Simulation summary

At the PBEsol level, CdMg₂Ge₃O₆ (No. 8) (under an applied pressure of 3 GPa) shows a first-shell Ge bond distance (max.) of 2.132 Å and a change in cell volume of -6.847 %. According to PBE, PdPtGeSi (No. 11) (-0.5% equibiaxial strain in (001)) has a first-shell Ge bond distance (max.) of 2.946 Å and a strain perpendicular to the (001) plane of 0.585 %. According to r²SCAN, SnSi₃Ge₄ (No. 38) (+2.4% equibiaxial strain in (001)) has a first-shell Ge bond distance (max.) of 2.606 Å and a strain perpendicular to the (001) plane of -1.792 %. At the PBEsol level, Ge₂BiSb₃Te₈ (No. 8) (uniaxial strain ∥ [100]: -0.8%) shows a first-shell Ge bond distance (max.) of 3.381 Å and an average transverse strain of 0.200 %. According to PBEsol, SnGeO₄ (No. 65) (uniaxial strain ∥ [010]: +2.4%) has a first-shell Ge bond distance (max.) of 1.950 Å and an average transverse strain of -0.191 %. At the PBEsol level, Ge₂Sb₂Te₅ (No. 8) (-3% equibiaxial strain in (001)) shows a first-shell Ge bond distance (max.) of 3.201 Å and a strain perpendicular to the (001) plane of 1.467 %. According to r²SCAN, Na₂GeO₃ (No. 36) (+1.5% equibiaxial strain in (001)) has a first-shell Ge bond distance (max.) of 1.826 Å and a strain perpendicular to the (001) plane of -0.995 %. At the PBEsol level, SnGeSi₆ (No. 6) (uniaxial strain ∥ [010]: +0.75%) shows a first-shell Ge bond distance (max.) of 2.566 Å and an average transverse strain of -0.177 %. At the PBE level, Ge2N2O (Cmc21) (+1% biaxial strain in the (100) plane) shows a first-shell Ge bond distance (max.) of 1.857 Å and a strain perpendicular to the (100) plane of -0.437 %. According to PBE, NbTi3Si2Ge2 (Pmmm) (-0.75% uniaxial strain along [001]) has a first-shell Ge bond distance (max.) of 2.971 Å and an average transverse strain of 0.318 %. At the r²SCAN level, Ti₂SiGe₃ (No. 5) (uniaxial strain ∥ [001]: -1%) shows a first-shell Ge bond distance (max.) of 2.881 Å and an average transverse strain of 0.245 %. According to PBEsol, Pt₄GeSi₃ (No. 6) (uniaxial strain ∥ [010]: -0.5%) has a first-shell Ge bond distance (max.) of 2.904 Å and an average transverse strain of 0.194 %. At the PBEsol level, SnGe (tin germanide) (No. 44) shows a first-shell Ge bond distance (max.) of 2.649 Å. At the rev-vdW-DF2 level, ZnGeO2 (Cmc21) (at 1.5 GPa) shows a first-shell Ge bond distance (max.) of 1.892 Å and a change in cell volume of -1.591 %. At the PBEsol level, GeSi₂N₄ (No. 74) (-0.8% equibiaxial strain in (001)) shows a first-shell Ge bond distance (max.) of 1.984 Å and a strain perpendicular to the (001) plane of 0.594 %. At the PBEsol level, Si2GeO6 (C222) (-1.6% biaxial strain in the (001) plane) shows a first-shell Ge bond distance (max.) of 1.728 Å and a strain perpendicular to the (001) plane of 1.964 %.